Calculated properties

* GaB2P2Sb (P3m1, trigonal), As_P center (next to 3 B and 1 Ga), 1 out of 8: GGA-PBEsol substitutional energy 0.07 eV
* In2AlPSb2 (P3m1, trigonal), neutral Al_In center (site 4 of 4), 48-atom simulation cell, with respect to the elemental phases: DFT-LDA (remark: doubtful: it includes the strain energy of another functional's geometry) formation enthalpy -0.34 eV